Within DFT (PBEsol), AlNb$_{8}$ (space group No. 69) is found to have a mean density of states in a window of roughly ±0.4 eV centred on E$_{F}$ of 1.042 states/eV per atom, a G$_{Hill}$ of 53.53 GPa, an isotropic Young's modulus in the Voigt–Reuss–Hill (VRH) scheme of 145.8 GPa and a ν (Hill average) of 0.362.